Computed values

## dissociation of adsorbed I2 into 2 I adatoms on the Si-terminated CoSi2(111) surface
rev-vdW-DF2 results
remark: not checked against measurements
reaction energy at infinite separation of the adsorbed species: -1.68 eV

## 2H-stacked WSe2 (P63/mmc) in which arsenic substitutes for 1.56% of the selenium atoms (impurity density 5.0×10²⁰ cm⁻³), bulk layered crystal, periodic array of neutral dopants, at the undoped r2SCAN+rVV10 lattice, site symmetry 3m
r2SCAN+rVV10 results
remark: not checked against measurements
interatomic distance from As averaged over its first nearest neighbors (1NN): 2.542 angstrom
As offset from the regular lattice position: 0.04 angstrom
average distance from the original host atom to its nearest neighbors before substitution: 2.533 angstrom

## the aqueous oxidation of the Si-P bond of SiH2(OH)-PH2 (a cluster model of phosphorus-doped silicon) by H2O2, 3 further explicit waters, etchant at 1 mol/L, multistep oxidation
PBE0-D3(BJ)/SMD//B3LYP-D4 results
remark: this method missed its lab check
G_rel of the reactant complex (RC) at 25 °C, with the infinitely separated reactants set to zero: 18.4 kJ/mol
ΔG(INT1, adduct) at 25 °C relative to separated reactants: 71.4 kJ/mol
relative free energy of the second transition structure (H transfer) at 25 °C, with the sum of the isolated reactants set to zero: 82.6 kJ/mol
Gibbs free energy of the second intermediate (adduct) relative to the separated reactants at 25 °C: 45.7 kJ/mol
Gibbs energy of the third transition state relative to the separated reactants (P-O forms, Si-P breaks, O-O breaks and 2 H transfers, 25 °C): 87.7 kJ/mol
free energy of the product complex with respect to the isolated reactants at 25 °C: -387.3 kJ/mol

## first transition state in the aqueous cleavage of the Ge-O bond of GeH(GeH3)2-OH (a cluster model of germanium) by HF, 3 further explicit waters, etchant at 1 mol/L, associative path; at this point: Ge-F forms and 4 H transfers
ωB97M-V/SMD//B3LYP-D4 results
WBI of the Ge–O bond to the leaving group: 0.53
IAO atomic charge at the Ge centre: 0.58 e
IAO partial charge of the leaving oxygen atom: -0.87 e
Ge-F WBO (bond being formed): 0.22

## molybdenite (MoS2) (P6_3/mmc), substitutional B impurity at the Mo site
DD-RSH-CAM results
remark: this method missed its lab check
(0/-) acceptor level above the valence band: 0.33 eV
(0/-) acceptor level below the conduction band: 1.13 eV
(-/2-) double acceptor level above the valence band: 1.03 eV
(-/2-) double acceptor level below the conduction band: 0.43 eV

## perovskite SrTiO3 with 1 N_O and 1 F_O substitutions in 8 formula units, most stable configuration found, fully relaxed, P1 symmetry, pseudocubic a ≤ b ≤ c
PBEsol results
remark: the same calculation in PBEsol on the r2SCAN+rVV10 structure missed its lab check; its symmetry isn't settled
electronic contribution to the permittivity along a: 6.16
high-frequency relative permittivity ε∞ in the b direction: 6.13
electronic (ion-clamped) permittivity along c: 5.93

## lone Cd adatom on a suspended h-BN sheet, one layer thick, with a tetravacancy of one N and its three neighbours, its 6 edge atoms each saturated with one H, relaxed adsorbed position, 74 atoms per periodic cell of the sheet
r2SCAN+rVV10 results
E_HOMO vs. vacuum level on the side with the atom: -5.92 eV
E_LUMO − E_vac (atom side): -1.56 eV

## oxygen vacancy with incorporated nitrogen near the interface between amorphous Al2O3 and the amorphous InGaZnO4 beneath it, 1.2 Å from interface 1 on the amorphous Al2O3 side
HSE06 results
remark: one site in one model; includes a wider rearrangement of the stack; not checked against measurements
binding energy of N relative to a free N atom (positive if bound), charge state +1 before and after binding: 2.85 eV
binding energy of N relative to a free N atom (positive if bound), charge state 0 before and after binding: 4.62 eV